We ran r2SCAN on a Zn atom (bonded to 4 O; 2.58 Å from the defect) at interstitial H (charge +1; as a hydroxyl; nearest metals Ga at 2.4 Å, Zn at 2.6 Å, Zn at 2.7 Å, Zn at 2.8 Å and Ga at 3.2 Å) in amorphous In-Ga-Zn oxide (In:Ga:Zn = 1:3:6) (remark: such values missed their lab check; a learned potential made the glass) and found that its quadrupole coupling C_Q of ⁶⁷Zn is 18.8 MHz and its field-gradient asymmetry η is 0.44.
We ran r2SCAN on a Zn atom (bonded to 4 O; 3.24 Å from the defect) at an O vacancy (charge +2; the missing O was bonded to 2 In, 1 Ga and 1 Zn; nearest metals In at 2.3 Å, Zn at 2.4 Å, In at 2.4 Å, Ga at 2.7 Å and Zn at 3.2 Å) in a-InGaZnO4 model prepared by cooling at 3 K/ps (remark: such values missed their lab check; a learned potential made the glass) and found that its quadrupole coupling C_Q of ⁶⁷Zn is 14.7 MHz and its field-gradient asymmetry η is 0.20.
We ran HSE06 on r2SCAN geometries on a Zn atom (bonded to 4 O; 3.26 Å from the defect) at an O vacancy (charge +2; the missing O was bonded to 2 In and 2 Zn; nearest metals In at 2.0 Å, Zn at 2.4 Å, In at 2.5 Å, Zn at 3.2 Å and Zn at 3.3 Å) in amorphous mixed oxide of indium, gallium and zinc in the atomic proportions 1:1:2 (remark: such values missed their lab check; a learned potential made the glass; includes a lasting rearrangement of the glass) and found that its quadrupole coupling C_Q of ⁶⁷Zn is -27.6 MHz.
We ran HSE06 on r2SCAN geometries on a Zn atom (bonded to 4 O; 3.21 Å from the defect) at an O vacancy (charge +2; the missing O was bonded to 2 In and 2 Zn; nearest metals In at 2.0 Å, In at 2.2 Å, Zn at 2.7 Å, Zn at 3.2 Å and Zn at 3.7 Å) in amorphous mixed oxide of indium, gallium and zinc in the atomic proportions 1:3:2 (remark: such values missed their lab check; a learned potential made the glass) and found that its quadrupole coupling C_Q of ⁶⁷Zn is 30.9 MHz.
When a Zn atom (bonded to 3 O and 1 H; to 4 O without the defect; 1.84 Å from the defect) at an O vacancy holding one H (charge +1; as H on metal; the missing O was bonded to 1 In and 3 Zn; nearest metals Zn at 1.9 Å, Zn at 2.0 Å, In at 2.4 Å, Zn at 2.8 Å and Zn at 3.1 Å) in amorphous In-Zn oxide (In:Zn = 1:5) is calculated with LAK on r2SCAN geometries (remark: such values missed their lab check; a learned potential made the glass; the sign means little, as η is near 1), the quadrupole coupling C_Q of ⁶⁷Zn is -28.2 MHz.
When a Zn atom (bonded to 4 O at 1.88 to 2.01 Å) in amorphous In-Ga-Zn oxide (In:Ga:Zn = 5:1:6) (defect-free, quenched sample 4) is calculated with HSE06 on r2SCAN geometries (remark: such values missed their lab check; a learned potential made the glass), the quadrupole coupling C_Q of ⁶⁷Zn is 17.4 MHz.
We ran HSE06 on r2SCAN geometries on a Zn atom (bonded to 4 O; 2.75 Å from the defect) at an O vacancy holding one H (charge -1; as H on metal; the missing O was bonded to 1 Ga and 2 Zn; nearest metals Zn at 2.0 Å, Zn at 2.0 Å, Ga at 2.1 Å, In at 2.6 Å and Ga at 3.3 Å) in amorphous mixed oxide of indium, gallium and zinc in the atomic proportions 5:1:3 (remark: such values missed their lab check; a learned potential made the glass; metals trap two of the electrons, and in HSE06 such forms are almost never as stable as charge +1) and found that its quadrupole coupling C_Q of ⁶⁷Zn is 39.4 MHz.
When a Zn atom (bonded to 6 O; to 5 O without the defect; 3.15 Å from the defect) at an O vacancy holding one H (charge -1; as H on metal; the missing O was bonded to 2 In and 1 Zn; nearest metals In at 1.6 Å, In at 2.1 Å, In at 2.2 Å, Zn at 2.6 Å and Zn at 3.1 Å) in amorphous In-Ga-Zn oxide (In:Ga:Zn = 3:1:1) is calculated with r2SCAN (remark: such values missed their lab check; a learned potential made the glass; it may ionize in a larger cell; metals trap two of the electrons, and in HSE06 such forms are almost never as stable as charge +1), the quadrupole coupling C_Q of ⁶⁷Zn is -11.8 MHz and the field-gradient asymmetry η is 0.65.
When a Zn atom (bonded to 3 O; to 4 O without the defect; 1.67 Å from the defect) at an O vacancy (charge 0; the missing O was bonded to 1 In, 1 Ga and 1 Zn; nearest metals Zn at 1.7 Å, In at 1.8 Å, Ga at 2.4 Å, Zn at 2.9 Å and In at 3.2 Å) in amorphous mixed oxide of indium, gallium and zinc in the atomic proportions 2:1:2 is calculated with HSE06 on r2SCAN geometries (remark: such values missed their lab check; a learned potential made the glass), the quadrupole coupling C_Q of ⁶⁷Zn is -13.9 MHz.
We ran HSE06 on r2SCAN geometries on a Zn atom (bonded to 4 O; 2.34 Å from the defect) at interstitial H (charge +1; as a hydroxyl; nearest metals Zn at 2.3 Å, Zn at 2.4 Å, Zn at 2.8 Å, In at 2.9 Å and Zn at 2.9 Å) in amorphous mixed oxide of indium, gallium and zinc in the atomic proportions 4:2:3 (remark: such values missed their lab check; a learned potential made the glass) and found that its quadrupole coupling C_Q of ⁶⁷Zn is 10.6 MHz.
We ran HSE06 on r2SCAN geometries on a Zn atom (bonded to 4 O; 3.39 Å from the defect) at interstitial H (charge -1; as H on metal; nearest metals Ga at 1.6 Å, Ga at 2.0 Å, Zn at 2.6 Å, Zn at 3.1 Å and In at 3.3 Å) in amorphous In-Ga-Zn oxide (In:Ga:Zn = 2:1:3) (remark: such values missed their lab check; a learned potential made the glass; usually not the lowest form at this charge) and found that its quadrupole coupling C_Q of ⁶⁷Zn is 16.1 MHz.
When a Zn atom (neighbours O at 1.93, 2.00 and 2.03 Å; H at 1.60 Å; nearest metal Ga at 2.90 Å; 1.6 Å from the defect) at interstitial H (charge -1; as H on metal; nearest metals Zn at 1.6 Å, Zn at 1.9 Å, Ga at 2.2 Å, Ga at 3.0 Å and Ga at 3.1 Å) in Ga-Zn-O in the amorphous phase (Ga:Zn at. ratio 1:1) is calculated with r2SCAN (remark: such values missed their lab check; a learned potential made the glass; usually not the lowest form at this charge), the quadrupole coupling C_Q of ⁶⁷Zn is -18.9 MHz and the field-gradient asymmetry η is 0.86.